Simulation summary

Q: What does MACE-MPA-0 (machine-learned potential) give for In<sub>4</sub>Ga<sub>2</sub>P<sub>3</sub>Sb<sub>3</sub> (Pmm2)?
A: The bulk modulus is 53 GPa.